r2SCAN run on In-Ga-O in the amorphous phase (In:Ga at. ratio 1:2), In atom (bonded to 5 O; 3.61 Å from the defect) at an O vacancy holding one H (charge +1; as H on metal; the missing O was bonded to 2 Ga; nearest metals Ga at 1.8 Å, Ga at 2.0 Å, Ga at 2.7 Å, In at 3.3 Å and In at 3.6 Å) (remark: not checked against measurements; a learned potential made the glass; without the cell's charged background, about 0.2 eV higher per unit of positive charge; with the core hole its sign may differ) finished: initial-state chemical shift of the In 1s binding energy from its mean in the defect-free film = 0.74 eV, initial-state indium 1s core-electron binding energy minus that of the same atom without the defect = 0.10 eV
r2SCAN run on In-Zn-O in the amorphous phase (In:Zn at. ratio 2:1), In atom (bonded to 5 O; 2.85 Å from the defect) at interstitial H (charge -1; as H on metal; nearest metals In at 2.0 Å, In at 2.1 Å, In at 2.8 Å, In at 3.0 Å and Zn at 3.0 Å) (remark: not checked against measurements; a learned potential made the glass; usually not the lowest form at this charge; includes a lasting rearrangement of the glass; without the cell's charged background, about 0.2 eV higher per unit of positive charge; with the core hole its sign may differ) finished: initial-state chemical shift of the In 1s binding energy from its mean in the defect-free film = 0.14 eV, initial-state indium 1s core-electron binding energy minus that of the same atom without the defect = 0.04 eV